Q: What does LAK on r2SCAN geometries give for a Ga atom (bonded to 5 O; 2.34 Å from the defect) at interstitial H (charge -1; as H on metal; nearest metals Ga at 1.5 Å, In at 2.3 Å, Ga at 2.3 Å, Ga at 3.5 Å and Ga at 3.5 Å) in amorphous oxide of In and Ga in the atomic ratio 1:5 (remark: such values missed their lab check; a learned potential made the glass; usually not the lowest form at this charge; includes a lasting rearrangement of the glass)?
A: The ⁷¹Ga QCC (C_Q) is 14.7 MHz.